{"compound": "cleavage of the Sc–N bond by H3PO4 in water for the Sc(OH)2(H2O)-NHSc(OH)2(H2O) cluster model of ScN", "system": "3 further explicit waters, etchant at 1 mol/L, a path on which the metal first binds the new group", "method": "PBE0-D3(BJ)/SMD//B3LYP-D4", "remark": "this method missed its lab check; the change with temperature is unreliable; the metal has fewer neighbors than in many solids, so may react far more easily than its film; the metal may hold too few waters; ωB97M-V's barriers on metals are below measured ones; forms with a further bridge, which can be much lower, were left out", "log10 of the Eyring rate per bond in s⁻¹ (80 °C, 1 mol/L of etchant)": 3.5, "log10 of the Eyring rate per bond in s⁻¹ (160 °C, 1 mol/L of etchant)": 5.2}
{"compound": "Si–O bond cleavage in SiF3-OSn(OH)3 (tin silicate cluster model) by HF in aqueous solution", "system": "3 further explicit waters, etchant at 1 mol/L, associative path", "method": "PBE0-D3(BJ)/SMD//B3LYP-D4", "remark": "this method missed its lab check; the change with temperature is unreliable; the metal has fewer neighbors than in many solids, so may react far more easily than its film; the metal may hold too few waters; forms with a further bridge, which can be much lower, were left out", "log10 of the Eyring rate per bond in s⁻¹ (80 °C, 1 mol/L of etchant)": 8.8}